Computed values

With DFT (PBE), we obtain for the neutral Ca_Mg defect in CaMgO₄ (P2₁/c) (24-atom host supercell, chemical potentials taken from the elemental phases) (remark: doubtful: it includes the strain energy of another functional's geometry) an E_form of -0.06 eV. With DFT-LDA, we obtain for the neutral v_Cs defect in ordered CsCd₀.₅Hg₀.₅F₃ (Fm3̄m) (30-atom host supercell, chemical potentials taken from the elemental phases) (remark: doubtful: it includes the strain energy of another functional's geometry) an E_form of 6.34 eV. Calculations on the neutral Si_Pt defect in Pt₂Si (I4/mmm) (24-atom supercell, Si-rich conditions) with revTPSS (remark: doubtful: it includes the strain energy of another functional's geometry) yield an E_form of 1.10 eV. With PBE+D4, we obtain for the neutral v_O defect in cuprite-type Ag₂O (Pn3̄m) (48-atom supercell, Ag-rich conditions) (remark: doubtful: it includes the strain energy of another functional's geometry) an E_form of -0.70 eV. With PBEsol+D3(BJ), we obtain for the neutral v_Ag defect in Ca₃Ag₃P₂As (P31m) (27-atom host supercell, chemical potentials taken from the elemental phases) (remark: doubtful: it includes the strain energy of another functional's geometry) an E_form of 1.09 eV. Calculations on the neutral Al_Ni defect in NiAl₇ (P1̄) (32-atom supercell, Ni-rich conditions) with DFT (PBEsol) yield an E_form of 0.96 eV. Calculations on the neutral S_Te defect in ordered MgS₀.₂₅Se₀.₅Te₀.₂₅ (Cm) (32-atom host supercell, chemical potentials taken from the elemental phases) with r2SCAN meta-GGA yield an E_form of -1.18 eV. Calculations on the neutral v_Co defect in FeCo₂Pt (Pmmm) (32-atom host supercell, chemical potentials taken from the elemental phases) with PET-OMat-S (machine-learned potential) yield an E_form of 1.68 eV.